First-principles data

Ag3AsS4 (No. 31), neutral V_{Ag} defect; r2SCAN+rVV10; change of the net moment by a vacancy 0.00 μB
Mg2Pd3Au (No. 11); r2SCAN+rVV10; shear modulus 43 GPa; Young's modulus 115 GPa
Tm7Ta8MnC16 (No. 2), NM calculation; DFT (r2SCAN); volume 12 Å³ per atom
Zn2GeTe4 (No. 82); r2SCAN+rVV10; density 5.70 g/cm³; energy above competing phases 16 meV/atom; cohesive energy 2.78 eV/atom
Sn15TaTe16 (No. 160); r2SCANh; largest atomic moment 1.66 μB; magnetisation 0.03 T
ZrTa3C4 (No. 139); DFT (r2SCAN); calculated band gap 0.0 eV
Sc2CuGa8 (P4/mmm); BEEF-vdW; volume 18 Å³ per atom
VFeAs2 (No. 26); DFT (r2SCAN); largest atomic moment 2.59 μB; magnetisation 0.00 T; size of the spin polarisation at Fermi level 0.00 %; lead of parallel spins over the best other order -38 meV per magnetic atom
Rb3Ca2F7 (No. 139); hybrid DFT (HSE06); calculated least direct gap 8.29 eV
Ca4CdO5 (I4/m); G0W0 with the Bethe-Salpeter equation (from r2SCAN); energy of the lowest direct exciton by G0W0 and the Bethe-Salpeter equation 4.77 eV; calculated binding energy of the exciton that the optical gap counts 0.33 eV
Ta5Ga2Ge (I4/mcm); DFT (r2SCAN); density 14.00 g/cm³; energy above competing phases 43 meV/atom; cohesive energy 6.51 eV/atom; states at Fermi level 0.56 per eV per atom
AgCdAlTe3 (No. 8); r2SCAN+rVV10; volume 32 Å³ per atom
CaY2S4 (No. 62); DFT (r2SCAN); density 3.46 g/cm³; energy above competing phases -1 meV/atom; cohesive energy 5.59 eV/atom [lab value: density 3.48 g/cm³ (Yb3S4 type, low-temperature modification, X-ray)]
Sn2NbSb(PO4)6 (R3), (0001) surface; DFT (r2SCAN) (remark: may be polar); surface energy 1.2 J/m²
ZrWO4 (No. 141), neutral V_{W} defect, in the tungsten-rich limit; r2SCAN+U; formation energy 4.8 eV
Sr3CaN2I2 (No. 8); hybrid DFT (HSE06); formation energy -1.2 eV per atom
B20 CoGe; DFT (r2SCAN) (remark: the magnetic order is undecided); largest atomic moment 0.50 μB; magnetisation 0.00 T; size of the spin polarisation at Fermi level 0.00 %; lead of parallel spins over the best other order -3 meV per magnetic atom
SrGaGe (No. 194); r2SCAN+rVV10; volume 25 Å³ per atom
CaPd3As2 (11-3) surface (No. 12); DFT (r2SCAN); surface energy 0.9 J/m²
Zr2Co3Ga (10-12) surface (No. 194); RPBE; adsorption energy of H by RPBE -0.648 eV
Tl2B2Se7 (C2/c); DFT (r2SCAN); shear modulus 7 GPa; Young's modulus 20 GPa
Hf5Si3 (11-22) surface (No. 193); DFT (r2SCAN); work function 3.8 eV
Ba4VN4 (011) surface (No. 2); r2SCAN+rVV10; surface energy 0.5 J/m²
TlAg17In9Al9O36 (No. 156); r2SCANh; volume 13 Å³ per atom
BaCaSn2 (No. 59); DFT (r2SCAN); density 4.91 g/cm³; energy above competing phases 23 meV/atom; cohesive energy 3.44 eV/atom; states at Fermi level 0.37 per eV per atom
half-Heusler MgCuBi (F-43m); DFT (r2SCAN) (remark: with spin-orbit coupling); energy above competing phases 44 meV/atom
BeP2 (No. 15); the study of doping limits (r2SCAN, against HSE06's band edges); n-type doping limit below the conduction-band bottom -0.92 eV; p-type doping limit above the valence-band top -0.67 eV
FeIn8(PF6)7F6 (No. 1); DFT (r2SCAN) (remark: the magnetic order is undecided); net magnetic moment 0.1 μB per atom
Sc3ZrO6 (No. 11); DFT (r2SCAN); bulk modulus 200 GPa
CaPdCd (No. 62), neutral V_{Ca} defect, in the calcium-rich limit; DFT (r2SCAN); formation energy 2.7 eV
MgCdSn2As4 (No. 82); HSE06 with spin-orbit coupling where it matters, averaged at 300 K, over all directions; mean hole mass in HSE06 0.45 mₑ
Y5Ge3 (No. 193); DFT (r2SCAN); elongation of the equilibrium shape 1; flatness of the equilibrium shape 1.26; share of the equilibrium shape on its main form of face 26 %; mean surface energy of the equilibrium shape 1.291 J/m²; formation energy of a 5 nm particle -0.676 eV per atom; sphericity of the equilibrium shape 0.97